Calculated properties

bare AlN(10-10), ordered monolayer of the sulfonic acid C6H6O3S (R-SO3H → RSO3* + H*, R = phenyl, H* on a surface anion), 4.32 molecules per nm², 2 per cell
functional: rev-vdW-DF2
remark: this kind of calculation missed its lab check
ML thickness (top atom of uncoated substrate to top atom of film, leaving out H): 6.8 Å

unmodified rhenium (0001), ordered monolayer of the thiol C8H18S (R-SH → RS* + ½ H2, R = octyl), 4.36 molecules per nm², 2 per cell
functional: rev-vdW-DF2
remark: this kind of calculation missed its lab check
ML thickness (top atom of uncoated substrate to top atom of film, leaving out H): 9.8 Å